Formula  Space group  Case  Method  Result  lab value
orthorhombic BaMnAs2 (barium manganese arsenide)  Pmm2  -  r2SCAN  ΔEf -0.94 eV/atom  -
monoclinic TeS2  C2  -  r2SCAN+rVV10  volume per atom 27.5 Å3/atom  -
monoclinic Sb(NH3)Cl5  Cm  -  r2SCAN+D4  ΔEf -0.68 eV/atom  -
rhombohedral Ni13O14 (nickel oxide)  R-3  -  r2SCAN+U  total magnetic moment per atom 0.00 μB/atom  -
monoclinic Cs2Co2O5 (cesium cobalt oxide)  P21  -  r2SCAN+U  volume per atom 21.2 Å3/atom  -
orthorhombic Rb4ZnCrSe4 (rubidium zinc chromium selenide)  Cmme  -  PBE  volume per atom 33.7 Å3/atom  -
chalcopyrite CdGeP2  I-42d  start: HSE06  GW (G₀W₀@HSE06)  theoretical energy gap 1.84 eV  band gap 1.72 eV (chalcopyrite, 298 K, direct)
FeSi-type OsSi  -  -  HSE06  theoretical energy gap 1.14 eV  band gap 0.34 eV (direct)
hexagonal NiMn2Se3 (nickel manganese selenide)  P63/mcm  -  HSE06  theoretical energy gap 1.73 eV  -
rhombohedral Na3MoSe3 (sodium molybdenum selenide)  R-3  -  r2SCAN  D_calc 3.47 g/cm³; E_hull (compound itself excluded from the hull) 81 meV/atom; cohesion energy 3.33 eV/atom  -
CsTaCl6  C2/c  -  G₀W₀@r2SCAN, before the exciton  theoretical fundamental gap from G0W0 without electron–hole interaction 5.25 eV  -
tetragonal intermetallic SmPd5Al  P4/mmm  -  PBE  volume per atom 17.5 Å3/atom  -